DFT results

optB88-vdW gives a (110) slab of Ag1 Ca1 La1 Y1 (#99) (5.1-Å-thick slab) a work function of 2.92 eV.

DFT-PBEsol gives a (001) slab of In6 Sc5 Ti1 (#71) (13.3-Å-thick slab) a work function of 3.85 eV.

HSE03 predicts that a (10$\bar{1}$0) slab of Sc8 Te1 (#189) (21.7-Å-thick slab) has a work function of 3.39 eV.

DFT-PBEsol predicts that a (001)-oriented film of Mo1 Ni2 (thickness ≈ 8 Å, indexed as {0001} in the underlying hexagonal cell, Pd substituted for the outermost Ni) has a work function of 5.27 eV.

hybrid DFT (HSE06) gives a (10-10) film of K2AlF6 (about 10 Å thick (on the ordered crystal's own axes), with Rb for the outermost K) a work function of 8.13 eV.

DFT-PBEsol gives a (001) slab of Pd2 Te1 (#139) (12.3-Å-thick slab) a work function of 4.47 eV.

HSE06+D3(BJ) gives a sheet of HfVS2Se2 (Pm) (1 layer) (remark: doubtful) a work function of 6.22 eV.

DFT (LDA) gives a (111) slab of H2 Ta1 (#225) (20.8-Å-thick slab) a work function of 4.40 eV.

hybrid DFT (HSE06) predicts that a (100) slab of Pd5 Se1 (#12) (3.8-Å-thick slab) has a work function of 4.82 eV.

DFT-PBEsol gives a (100) slab of Nb1 Sn1 Ta1 (#107) (3.5-Å-thick slab) a work function of 3.99 eV.

hybrid DFT (HSE06) predicts that a P substitutional on Te (PTe) in a sheet of Ge1 In1 Te3 (with 16.7% phosphorus) (remark: doubtful) has a work function of 5.54 eV.

DFT (r2SCAN) predicts that a Bi substitutional on Se (BiSe) in a sheet of Se1 Te1 Zr1 (substituted fraction x = 1/12) (remark: doubtful) has a work function of 5.30 eV.

vdW-DF gives a (10$\bar{1}$0) slab of As1 Hf6 Sb2 (#189) (6.5-Å-thick slab) a work function of 3.54 eV.

DFT (r2SCAN) predicts that a (110) film of TiRuRhZn (about 9 Å thick, with Co for the outermost Rh) has a work function of 4.59 eV.

PBEsol+SOC predicts that a (110) slab of cubic UNi$_{2}$Sn (4.5-Å-thick slab) has a work function of 3.60 eV.

DFT-PBEsol gives a (110) slab of Cr1 Ga1 Ir1 Ru1 (#216) (6.3-Å-thick slab) (remark: not the ground state) a work function of 4.80 eV.